Computed values

Compound  Space group  Theory  Average bond length from Zr to its 6 closest atoms [Å]
PbZr3O7  P2_1/m, no. 11  DFT (r2SCAN)  2.117
HfZr3Mo2Ge4  Amm2, no. 38  DFT (r2SCAN)  2.786